We ran r2SCAN0 on Tl3F5 [Pnma, orthorhombic] and found that its volume is 18.7 Å³/atom. When La3GdO [Pm-3m, cubic] is calculated with r²SCAN, the density ρ is 6.97 g/cc, the ΔE vs. competing phases is 13 meV atom⁻¹, the cohesion energy is 4.96 eV/atom and the DOS at the Fermi level is 0.79 per eV per atom. When Cu5Sn2 [Cmcm, orthorhombic] is calculated with r2SCAN, for the best-conducting or the mean polarisation, the lowest plasmon energy for the electric field along the most conductive direction or averaged over directions is 14.51 eV. We ran r2SCAN+U with the gap of HSE06, with independent particles on Fe11O12 [P-1] and found that its film extinction coefficient at 365 nm is 0.28 and its thin-film refractive index (n) at λ = 365 nm is 2.57. We ran PBEsol with the coupling to phonons on Th3P4-type La3S4 and found that its γ is 38.50 mJ/(mol K²). We ran HSE06 on Ba2SrUO6 [Fm-3m] (carriers: electrons) and found that its assured HSE06 electron DOS effective mass without spin-orbit coupling is 25.36 m_0, its n-type Fermi surface complexity factor N_v*K* (HSE06 without SOC) is 0.00, its assured N_v*K* for electrons (HSE06 w/o SOC) is 0.00, its min[E_CB2(k) − E_CB1(k)] near the CBM (HSE06, SOC neglected) is 0.53 eV and its minimum vertical CB to CB+1 spacing near the CBM (non-SOC HSE06, up to 5 eV) is 0.53 eV. When MgAl2GeN4 [Pmn21, orthorhombic] is calculated with HSE06, the calculated E_g (direct) is 4.84 eV. When Rb2CN2 [C2/m] is calculated with rev-vdW-DF2, the ΔE_f is -0.53 eV/atom. We ran r2SCAN+rVV10 on MgTe [F-43m, cubic] and found that its ΔE_f is -1.03 eV/atom. In the lab, MgTe (phase not stated) shows a formation enthalpy of -50 kcal/mol (298 K). When HfTiO4 [P21212] is calculated with r2SCANh, the low-frequency dielectric constant is 60.5. Experimentally, HfTiO4 (phase not stated) has a static permittivity of 34.6 (ceramic, furnace-cooled (low) form). We ran HSE06 on AgZnMn4Se8 [F-43m, cubic] (temperature: 300) (remark: without scattering by electrons or spins, k-mesh untested; metallic, and in good metals electrons carry most of the heat; the lattice part leaves out scattering by electrons, so may be too high) and found that its lattice thermal conductivity along the most conductive direction at 300 K from the Boltzmann transport equation with HSE06 is 1.73 W m⁻¹ K⁻¹, its Tr(κ_L)/3 of the isotope-pure crystal at 300 K from the phonon Boltzmann equation with HSE06 is 1.74 W m⁻¹ K⁻¹, its lattice thermal conductivity κ_a at 300 K (Boltzmann transport, HSE06 hybrid functional) is 1.73 W m⁻¹ K⁻¹, its lattice thermal conductivity along the b axis at 300 K from the Boltzmann transport equation with HSE06 is 1.73 W m⁻¹ K⁻¹ and its lattice thermal conductivity along the c axis at 300 K (BTE, HSE06) is 1.73 W m⁻¹ K⁻¹. When TaNb2Mo2 [Cmcm, orthorhombic] is calculated with r²SCAN, the shear modulus is 60 GPa and the Young modulus is 165 GPa.